Simulation summary

Within r²SCAN+rVV10, Bi2O2ICl2 (P-1) is found to have a theoretical E_g of 1.1 eV. Cu3Au (I4/mmm) was studied in r²SCAN, from the Fermi surface, where its mean plasma energy ħω_p equals 8.16 eV. InMo3Tc3Se8 (R3) was studied in HSE06, on the structure from r²SCAN+rVV10, of the electrons alone, at long wavelengths, where its optical birefringence from the HSE06 hybrid functional equals 0.127 and its HSE06 refractive index equals 3.884. Measurements on NbB2 (AlB2 type, P6/mmm) find a superconducting temperature of 0.62 K. NbB2 (I41/amd) was studied in anisotropic Eliashberg theory in PBEsol, where its T_c obtained by solving the anisotropic Eliashberg equations equals 7.2 K. ordered Ga1.5Al1.5O4(001) (Cm) was studied in r²SCAN (remark: may be polar), where its surface energy per unit area equals 1.3 J/m2. Within r²SCAN with the gap of HSE06, with independent particles, Ca2AgI5 (C2/m) is found to have an optical constant k of the film at 193 nm of 1.02 and an optical constant n of the film at a wavelength of 193 nm of 2.19. In experiments on AgInS2 (tetragonal chalcopyrite, I-42d), the band gap is 1.87 eV. AgInS2 (Fd-3m) was studied in HSE06, where its theoretical E_g equals 0.9 eV. In2O3(211) (Pbcn) was studied in r²SCAN, where its surface energy per unit area equals 1.4 J/m2. Within r²SCAN, DyZnGa (Pnma) is found to have a bulk modulus B_0 of 73 GPa. Within r²SCAN+U, MgCoAlO4 (P4122) is found to have a magnetization M of 0.0 μ_B/atom. Within r²SCAN, PaFeSb (F-43m) is found to have a rigidity modulus of 57 GPa and a Young's modulus of 144 GPa. The (110) surface of Cs4GaAlBi4 (P21/m) was studied in r²SCAN, where its valence band maximum below the vacuum level equals 3.2 eV. Within r²SCAN, Hf2CN(10-11) (P63/mmc) is found to have a surface energy per unit area of 2.6 J/m2. Mg3VO4 (Cmmm) (double counting: following, kelvin: 600) was studied in r²SCAN+DMFT at 600 K, paramagnetic, where its paramagnetic DMFT band gap equals 3.6 eV, its largest dynamically screened local magnetic moment along a single axis in the paramagnetic phase (DMFT) equals 2.91 Bohr magnetons and its largest instantaneous local magnetic moment along one axis from DMFT equals 2.98 Bohr magnetons. Rb2WO3(SeO3) (Pnma) was studied in HSE06, where its volume per atom equals 18 Å3/atom. MgPtO3 (R-3) (temperature: 300) was studied in Boltzmann equation in r²SCAN, where its κ_l,avg (300 K, phonon BTE, r2SCAN) equals 21.13 W/m-K, its lowest directional κ_L at 300 K (r2SCAN, phonon BTE) equals 13.74 W/m-K, its κ_L anisotropy (max/min) at 300 K from the r²SCAN phonon BTE equals 1.81, its average phonon broadening relative to mode frequency at 300 K from the BTE with the r2SCAN functional equals 0.84 % and its off-diagonal share of the lattice thermal conductivity at 300 K from r2SCAN Boltzmann transport equals 0.98 %.